First-principles data

Compound; Space group; System; Method; Remark; Result; experiment
Al4FeMn3; P4/mmm; Ga(Fe) defect, 1 in 4; r2SCAN meta-GGA; -; "density of states within about 0.4 eV of the Fermi level 0.469 states/eV per atom; spin polarisation near the Fermi level -32.30 %; net spin moment of the cell 34.02 μB; largest spin moment on one atom 2.775 μB"; -
CaGe6Mg8Sr; I4/mmm; -; MACE-MPA-0 (machine-learned potential); -; bulk modulus 48 GPa; -
Cs2LiSb; Cmcm; -; PET-OMat-S (machine-learned potential); -; energy of formation -0.47 eV/atom; -
CsKS; P4/nmm; neutral K vacancy, 24-atom cell, from the pure elements; r²SCAN+D3(BJ)-ATM; -; defect formation energy 2.87 eV; -
Mo10PSi5; C2; Mo(Si) (q = 0) defect (next to 10 Mo), 32-atom cell, from the pure elements; BEEF-vdW; doubtful: it includes the strain energy of another functional's geometry; defect formation energy 1.99 eV; -
Cu2Ni3Ge2; R-3m; neutral Cu vacancy, 28-atom cell; r2SCAN meta-GGA; -; "mean outward shift of the defect site's first shell of neighbours 0.025 Å; largest shift of a host atom 0.289 Å"; -
CuHf2Pd; P4/mmm; (110) face, 6.9 Å film; r2SCAN meta-GGA; -; density of states within about 0.2 eV of the Fermi level 1.302 states/eV per atom; -
beta-tungsten; -; (110) face, 4.4 Å film; MACE-MPA-0 (machine-learned potential); -; surface energy 3.46 J/m2; W (bcc, Im-3m): mean surface energy 2.8 J/m²
As5Sb3Sc10Se2; Pm; -; PET-OMAD-S (machine-learned potential); -; "transverse speed of sound in a polycrystal 3.032 km/s; elastic Debye temperature 361.9 K"; -
Bi2Sb2Sc2Te9; -; 2D sheet; DFT-LDA; -; ionization energy 5.41 eV; -
Li2TaNbO6; R3; Zr substituting for Ta, 1 in 4; PBEsol+U; -; "net spin moment of the cell 0.999 μB; largest spin moment on one atom 0.097 μB"; -
InGa3Al2N6; P31m; C substituting for N (next to 1 Al and 3 Ga), 1 in 18; DFT-LDA; doubtful: it includes the strain energy of another functional's geometry; substitution energy 4.52 eV; -